Computed values

compound & symmetry & system & functional & mean atomic volume [Å³/atom] \\
\hline
AgInPCl & P-6m2 & - & SevenNet-0 (machine-learned potential) & 27 \\
cubic ordered GaSb0.25As0.75 & No. 215 & under uniaxial strain of +3% in the [110] direction & GFN1-xTB (tight binding) & 26 \\
hexagonal MoNbS4 & No. 187 & - & rev-vdW-DF2 & 19 \\
monoclinic NiFeW4B4 & No. 12 & under biaxial strain of +1.5% in the (100) plane & PBEsol & 10 \\